compound  symmetry  case  theory  remark  result
CaZnOSe  P63mc  on the lattice of CaZnOS  PBEsol  -  theoretical smallest direct gap 2.338 eV
Al3 Hf2 Mn1 Ti1  P6mm, #183  -  r²SCAN  doubtful  volume 17.3 Å³ per atom
Li1 Rh1 Si1 Ti1  F-43m, #216  -  PET-OMAD-S (machine-learned potential)  -  volume 13.0 Å³ per atom
MgHfIrZn  F-43m  on the lattice of MgTiIrZn  PBEsol  -  phonon-limited resistivity at 300 K 26.0 μΩ cm
Br3 Cl1 Cs1 O1 V1  P1, #1  -  r²SCAN  -  theoretical band gap 1.11 eV
Ir2 Ni1  P-3m1, #164  -2% uniaxial strain along [11-20]  MACE-MPA-0 (machine-learned potential)  without LO-TO splitting  highest zone-center phonon 225 cm⁻¹
VSe  P-6m2  -  PBEsol  without LO-TO splitting  highest zone-center phonon 312 cm⁻¹
CsLuSeTe  R3m  -  LDA  -  theoretical band gap 1.16 eV
ordered Mg0.75Zn0.25O  R-3m, #166  -1% uniaxial strain along [0001]  rigid-ion Morse (force field)  -  energy relative to the unstrained cell 0.799 meV/atom; uniaxial stress, positive in tension -2.704 GPa
Pb1 S1 Se1 Sn1  R3m, #160  at 3 GPa  r²SCAN  -  lowest optical phonon at the zone centre (negative if imaginary) 43.34 cm⁻¹
Hf1 N1 V2  P4/nmm, #129  on the lattice of HfTa2N  WC  doubtful  theoretical band gap 0.00 eV
Al1 As1 H1 Na1  P63mc, #186  at 9 GPa  HSE06  -  volume 15.6 Å³ per atom
Ba3Sr4O7  Immm  -3.6% uniaxial strain along [001]  SevenNet-0 (machine-learned potential)  -  energy relative to the unstrained cell 7.862 meV/atom; uniaxial stress, positive in tension -3.607 GPa
Ba1 Ge2 Ir1  R-3m, #166  -  HSE06  -  volume 22.9 Å³ per atom
ordered In0.8Al0.2Sb  I-4, #82  -  PBEsol  -  formation energy -0.08 eV per atom
Mo2 Se6 Ti1  P3m1, #156  -  r2SCAN+D3(BJ)  -  formation energy -0.88 eV per atom